| Compound | Symmetry | Functional | Theoretical minimum direct band gap [eV] |
|---|---|---|---|
| PbSrCu$_{2}$Lu$_{2}$S$_{6}$ | #38 | PBEsol | 1.506 |